Computed values

formula & space group & case & functional & remark & result \\
\hline
Ag$_{3}$SO$_{4}$F & No. 215 & uniaxial strain ∥ [110]: -3% & TM & - & theoretical smallest direct gap 1.655 eV \\
InGaBi2 & P-4m2 & - & r²SCAN & without LO-TO splitting & top optical phonon 177 cm⁻¹ \\